Calculated properties

Compound & Space group & Method & Remark & Result \\
\hline
Ti2Ag & Cmcm & r²SCAN & - & ρ × λ (worst axis) 67.9 ×10⁻¹⁶ Ω m² \\
PbRbBr$_{2}$Cl & I4/mcm & r2SCAN+rVV10 & - & average volume per atom 37 Å3/atom \\
InCuNiMn & F$\bar{4}$3m & r²SCAN & - & magnetic moment at the Mn site 3.91 μ_B; magnetic moment at the Ni site 0.32 μ_B; magnetic moment at the Cu site 0.04 μ_B; magnetic moment at the In site -0.03 μ_B \\
IrPu$_{3}$Rb$_{2}$O$_{12}$ & C2 & r²SCAN & - & average volume per atom 17 Å3/atom \\
Cr$_{3}$Tl$_{2}$O$_{12}$ & Pbcn & r²SCAN & - & V$_{zz}$(Tl) -4.71 ×10²¹ V/m²; electric field gradient asymmetry η at the thallium nucleus 0.51 \\
Pt$_{6}$PdTa$_{2}$ & C2/m & r²SCAN & - & bare plasma frequency ω$_{pl}$ 3.21 eV; root-mean-square Fermi velocity 3.63 ×10⁵ m/s; bulk resistivity × electron mean free path 18.6 ×10⁻¹⁶ Ω m²; smallest intraband plasma frequency 2.92 eV; largest principal plasma frequency 3.42 eV; best-axis ρλ 15.7 ×10⁻¹⁶ Ω m² \\
PbOHAt & Pnma & r²SCAN & - & energy above the convex hull 0.0 meV/atom; calculated density 7.75 g/cm^3; ΔH$_{f}$ (incl. SOC) -0.859 eV atom⁻¹ \\
Ni4Zn3Si & P4/mmm & r²SCAN & - & absorptive part of the interband relative permittivity at 3 eV 9.0; absorptive part of the interband relative permittivity at 5 eV 7.9 \\
Cu$_{4}$TmBa$_{2}$O$_{8}$ & Cmmm & r²SCAN & 4f moments left out & logarithmic volume derivative of the magnetic moment 0.24; B 111 GPa \\
BaTeSe$_{4}$ & C2/c & r2SCAN+rVV10 & - & Ba 5p electron count per atom (filled states) 6.0; E$_{F}$-referenced center of mass of the occupied Ba 5p partial DOS -13.23 eV; Te 5s electron count per atom (filled states) 2.0; E$_{F}$-referenced center of mass of the occupied Te 5s partial DOS -10.61 eV; Te 5p electron count per atom (filled states) 3.7; E$_{F}$-referenced center of mass of the occupied Te 5p partial DOS -2.82 eV \\
K$_{6}$Br$_{5}$F & C2/m & r2SCAN+rVV10 & - & splitting of the top two valence bands 0.00 eV \\
NpU$_{3}$Rb$_{3}$S$_{8}$ & R$\bar{3}$m & r2SCAN+rVV10 & - & V$_{zz}$(Rb) -5.29 ×10²¹ V/m²; electric field gradient asymmetry η at the rubidium nucleus 0.61; Rb quadrupolar coupling magnitude 17.1 MHz; highest ν$_{NQR}$(Rb) 9.05 MHz \\